Computed values

* TiZnCu<sub>2</sub>S<sub>2</sub>Se<sub>2</sub> (space group Fmm2): PBEsol lowest optical phonon at the zone centre (negative if imaginary) 56.39 cm⁻¹
* intermetallic Ru<sub>3</sub>Rh<sub>3</sub>Al<sub>2</sub> (space group Pmmm, No. 47): PBEsol volume 13.5 Å³/atom